Calculated properties

crystal & system & theory & remark & Bader charge of Br (ground state) [e] \\
\hline
clean Cu(111) surface & Br atom (in BrGa; bonded to Ga) of reacted GaBr3 (split into BrGa (on Cu) and 2 × Br (on Cu)), surface coverage 1.14 nm⁻² & r2SCAN on r2SCAN+rVV10 geometries & other products may be lower & -0.47 \\